Calculated properties

mBJ gives Al2BP2As (P3m1) (-0.5% biaxial strain in the (0001) plane) a theoretical band gap of 1.82 eV.
SOGGA gives L12 Ni3Co (Pm-3m) (+1.6% biaxial strain in the (001) plane) (remark: without LO-TO splitting) a top optical phonon of 295 cm⁻¹.
GGA-PBEsol gives FeSb2 (iron diantimonide) (No. 58) a density of states within about 0.2 eV of the Fermi level of 0.502 states/eV per atom, a shear modulus (Hill average) of 83.00 GPa, a Young's modulus (Hill average) of 202.4 GPa, a Poisson's ratio (Hill average) of 0.219, a longitudinal speed of sound in a polycrystal of 5.183 km/s and a transverse speed of sound in a polycrystal of 3.109 km/s.
r2SCAN+SOC gives the Ti-Au-In-Ga compound Ti2Au2InGa3 (No. 69) a volume of 16.7 Å³ per atom.